First-principles data

A Si_As-H_i pair in cubic boron arsenide (in its lowest form at each charge) was studied in HSE06 (remark: the pair may not be bound; not checked against measurements), where its transition level above the valence band top at a hydrostatic volume change of +1.5% (0/-2) equals 1.812 eV.